an isolated pair of neutral Se and Ba atoms (lowest electronic state found, head-on collision, by centre-of-mass energy) was studied in scalar-relativistic ωB97M-V (remark: not checked against measurements), where its r_min at 1000 eV equals 0.684 Å and its r_min at 3000 eV equals 0.4805 Å.
orthorhombic CaAg (Cmcm, No. 63) (r2SCAN-relaxed structure, a < c < b) was studied in hybrid DFT (HSE06), where its G/A (ballistic) across (111) equals 0.572 ×10¹⁵ S/m².
Within harmonic transition-state theory on RPBE//rev-vdW-DF2, H–P bond cleavage in adsorbed PH, leaving H* and P*, on tetragonal MoSi2(112) with Si termination (remark: the surface itself rearranges; the barrier may be too low, as DFT didn't follow the whole path) is found to have a lg(k_fwd/s⁻¹) at 200 °C of 11.5, a lg(k_fwd/s⁻¹) at 300 °C of 11.7, a lg(k_fwd/s⁻¹) at 400 °C of 11.9 and a base-10 logarithm of the per-site reverse rate constant in s⁻¹ at 300 °C and unit coverages of 4.8.
strontium-doped Hf0.75Zr0.25O2, monoclinic P21/c polymorph, 3.12% cation-site substitution, 1.56% of O sites vacant as compensation (zero external stress, random alloy modelled by one Hf23Zr8SrO63 SQS) was studied in DFT-PBEsol (remark: not checked against measurements), where its short lattice constant of the pseudocubic cell equals 5.119 Å, its intermediate-length cell edge in the pseudocubic setting equals 5.196 Å and its longest pseudocubic lattice constant equals 5.293 Å.
the first transition state in the aqueous cleavage of the Si-Si bond of Si(SiH3)F2-SiH3 (a cluster model of silicon) by OH⁻ with N(CH3)4⁺ (3 further explicit waters, etchant at 1 mol/L, its parts already together, associative path; at this point: Si-O forms and 2 H transfers) was studied in ωB97M-V/SMD//B3LYP-D4, where its WBI(Si–Si_leaving) equals 0.94, its IAO charge on the central Si atom equals 1.15 e, its IAO partial charge of the leaving silicon atom equals 0.33 e and its WBI(Si–O, forming) equals 0.21.
a V_N in an a-HfO2 stack with TiN(001) electrodes on both sides and 5.2 excess O/nm² (outermost electrode layer at interface 1, site coordinated by 1 Hf + 5 Ti, 8.6×10¹³ cm⁻²) was studied in DFT-PBEsol (remark: one site in one model; the defect moves or rebonds away from this site; not checked against measurements), where its E^f at E_F of the metal electrode, vs. N2 molecules equals 1.04 eV.
A Br atom (bonded to H, and to Al of the surface; donating an H bond to F) of intact adsorbed HBr on a-Al2O3 (7.2 F/nm²) (coverage = 0.90/nm2) was studied in PBEsol ΔSCF on r2SCAN+rVV10 geometries (remark: not checked against measurements; one small patch, and a learned potential made the glass; the surface is metastable, as it has a lower form; a bond of the surface opens), where its Br 3d5/2 core-level shift (CLS) from the line of Br bound to H in gas-phase HBr equals -0.37 eV.
Within TASK on r2SCAN geometries, the antiphase boundary on (110) in cubic BN (F-43m, No. 216) (offset in-plane from the ideal structure, biaxially tensile-strained by 2% parallel to the plane, fault separation d = 30 Å) (remark: not checked against measurements) is found to have a calculated bandgap narrowing of 1.445 eV, a ΔE_VBM (E_VBM minus that of the perfect crystal) of 1.362 eV and a ΔE_c relative to the perfect crystal (positive = higher in energy) of -0.083 eV.
gaseous Si(OtBu)2 (name: bis(tert-butoxo)silicon) was studied in binary-encounter-Bethe (BEB) theory on Hartree-Fock orbitals with an ωB97M-V threshold (remark: not checked against measurements), where its total electron-impact ionization cross section Q_ion(10 eV) equals 0.340 Å², its total electron-impact ionization cross section Q_ion(12 eV) equals 0.803 Å², its total electron-impact ionization cross section Q_ion(15 eV) equals 2.52 Å², its total electron-impact ionization cross section Q_ion(20 eV) equals 8.00 Å², its total electron-impact ionization cross section Q_ion(30 eV) equals 16.6 Å² and its total electron-impact ionization cross section Q_ion(50 eV) equals 24.2 Å².
The etch step (*Ge)(*Si)SiCl2 + HCl(g) → (*Si)SiCl3 + *GeH (HCl breaking the Si-Ge back bond; once the site has reacted with 1 HCl) on Si0.5Ge0.5(100)-(2×1), with one Cl on each dimer atom (surface area of 1.22 nm² per cell) was studied in HSE06-D3(BJ)//r2SCAN+rVV10 with a ωB97M-V cluster correction (remark: r2SCAN+rVV10 missed its lab check on barriers; includes the strain of a crowded layer; one random arrangement of the alloy), where its energy barrier from the adsorbed state equals 2.02 eV, its transition-state energy relative to the separated reactants equals 1.85 eV and its largest cumulative energy rise between any state and a later one on the reaction pathway equals 2.02 eV.
neodymium-doped HfO2, monoclinic P21/c polymorph, 12.5% cation-site substitution, 3.12% of O sites vacant as compensation (zero external stress, random alloy modelled by one Hf28Nd4O62 SQS) was studied in hybrid DFT (HSE06) (remark: not checked against measurements), where its short lattice constant of the pseudocubic cell equals 5.193 Å, its intermediate-length cell edge in the pseudocubic setting equals 5.224 Å and its longest pseudocubic lattice constant equals 5.348 Å.
Within a collision-limit estimate on ωB97M-V//PBE0-D3(BJ), the gas-phase reaction TiCp(NMe2)3 → Ti(NMe2)3 + Cp (remark: not checked against measurements; unsure, as CCSD(T) disagrees) is found to have a log10 of an upper bound on the high-pressure rate constant in s⁻¹ at 200 °C of -14.8, a log10 of an upper bound on the high-pressure rate constant in s⁻¹ at 300 °C of -8.6 and a log10 of an upper bound on the high-pressure rate constant in s⁻¹ at 400 °C of -4.3.
the gas-phase dissociative electron attachment e⁻ + Si(iBu)F2 → Si(iBu)F⁻ + F was studied in PBE0-D3(BJ)//ωB97X-D3(BJ) (remark: not checked against measurements), where its thermodynamic threshold energy at 0 K equals 4.62 eV.
gaseous P(NH2)3⁺ (doublet, cation of: triaminophosphine) was studied in ωB97X-D3(BJ), where its distance from central P to ligand N equals 1.633 Å and its θ(N–P–N) equals 109 deg.
Si–N bond cleavage in Si(NH2)3-NHSi(CH3)3 (a cluster model of SiCN) by HF in aqueous solution (3 additional explicit H₂O, etchant at 1 mol L⁻¹, associative reaction path) was studied in ωB97M-V/SMD//B3LYP-D4 (remark: this method missed its lab check), where its electronic energy of INT3 (adduct) relative to the separated reactants equals -91.8 kJ mol⁻¹, its electronic energy ΔE of transition state 4 (Si–N bond rupture) referenced to the free reactants equals -74.7 kJ mol⁻¹ and its electronic energy of the post-reaction complex with respect to the separated reactants equals -147.5 kJ mol⁻¹.
Within r2SCAN+rVV10//rev-vdW-DF2, the reaction Ru(C6H6)(chd)* → Ru(cyclo[CCHCHCHCHCH])(chd)* + H* on Ru(0001) precovered with 5.0 O per nm² (1.59 nm² cell, chd: 1,3-cyclohexadiene) (remark: the same calculation in rev-vdW-DF2 missed its lab check on clean surfaces' barriers) is found to have an activation energy (E_a) relative to the adsorbed reactant state of 0.63 eV and a ΔΔE_TS (covered − clean, each vs. gas phase) of 0.04 eV.
As on Si's site next to P on Si's site in alpha-quartz SiO2 (P3221) (charge -1, spin 1/2, about C1 symmetry, nucleus: O with 1 Si at 1.58 Å and 1 As at 2.07 Å, 2.07 Å from the atom with the most spin) was studied in r2SCAN on HSE06 geometries (remark: this charge is never the stable one; the sign means little, as η is near 1), where its ¹⁷O quadrupolar coupling constant C_Q equals 2.50 MHz.
Within scalar-relativistic r2SCAN, a free pair of neutral iron and iridium atoms (lowest state found, φ defined by V(r) = (Z_1Z_2e²/4πε_0r)φ(r)) (remark: not checked against measurements) is found to have a screening function at an interatomic distance of 0.7 Å of 0.0174, a screening function at an interatomic distance of 0.8 Å of 0.0112 and a screening function at an interatomic distance of 0.9 Å of 0.00727.
the MoF5⁻ + NH2 channel of dissociative attachment to MoF5(NH2) in the gas phase was studied in r2SCAN-D4//ωB97X-D3(BJ) (remark: not checked against measurements), where its thermodynamic threshold energy at 0 K equals -0.46 eV.
Within DFT (r2SCAN), an O atom (bonded to 1 In, 1 Ga and 1 Zn; to 1 In, 1 Ga and 2 Zn without the defect; 2.94 Å from the defect) at interstitial H (charge -1; as a hydroxyl; nearest metals Ga at 2.4 Å, Zn at 2.6 Å, In at 2.8 Å, Zn at 3.3 Å and Zn at 3.4 Å) in low-density non-crystalline InGaZnO4 (mass density 4.75 g/cm³) (remark: not checked against measurements; a learned potential made the glass; metals trap two of the electrons, and in HSE06 such forms are almost never as stable as charge +1; includes a lasting rearrangement of the glass; without the cell's charged background, about 0.2 eV higher per unit of positive charge; with the core hole its sign may differ) is found to have an O 1s binding energy shift in the initial-state approximation, relative to the O mean in the pristine film of -0.22 eV and an O 1s binding energy shift in the initial-state approximation, relative to the same atom without the defect of 0.10 eV.
Within HSE06 band edges on the r2SCAN+rVV10 line-up, a shorted capacitor of tetragonal (P4mm) PbZr0.5Ti0.5O3 (001) between SrO-ended SrIrO3(001) electrodes (17 cation planes thick, ending in (Zr,Ti)O2, ordered alloy, cubic perovskite SrIrO3 strained to fit the film, abrupt single-domain model) (remark: this method missed its lab check; sensitive to spin; a band edge is near the Fermi level in r2SCAN+rVV10, so carriers may spill into the film) is found to have an n-type Schottky barrier with polarisation pointing away from the interface of 2.63 eV, an electron Schottky barrier height with polarization pointing toward the interface of 0.46 eV, a hole injection barrier at the electrode from which the polarization points away of 0.94 eV and a p-type Schottky barrier with polarisation pointing towards the interface of 3.11 eV.
CH2NC* dissociation into CH2* and CN* on the Al/Rh-terminated RhAl(110) surface was studied in rev-vdW-DF2, where its breaking N-C bond distance at the TS equals 2.15 Å, its modulus of the imaginary harmonic frequency of the transition structure on a rigid slab equals 265 1/cm, its q_Bader(ads) at the TS equals -0.68 e and its ZPE correction to E_a,fwd equals -0.07 eV.
Within ωB97M-V//PBE0-D3(BJ), the gas-phase reaction ZrCl2(OH)2 → ZrCl2(OH) + OH (remark: not checked against measurements) is found to have a BDE at 298 K of 523.2 kJ mol⁻¹, a Gibbs free energy change of the reaction at 298 K and 1 bar of 480 kJ mol⁻¹, a Gibbs free energy change of the reaction at 500 K and 1 bar of 451 kJ mol⁻¹ and a Gibbs free energy change of the reaction at 700 K and 1 bar of 423 kJ mol⁻¹.
Within transition-state theory on rev-vdW-DF2//r2SCAN+rVV10, tetrakis(dimethylamido)hafnium adsorbed on a full inhibitor layer of bis(dimethylamino)dimethylsilane (bound by SiMe2(NMe2)2 → SiC6H17N2* + ½ H2; 2.0 per nm²), less one molecule per cell, on bare Mo(110) slab (surface cell area 1.54 nm², p = 10 Pa) (remark: not checked against measurements; the inhibitors move aside, over an unknown barrier; with estimated vibrations) is found to have a log10(θ) at adsorption-desorption equilibrium for the intact molecule, 250 °C, reactions ignored of -8.0.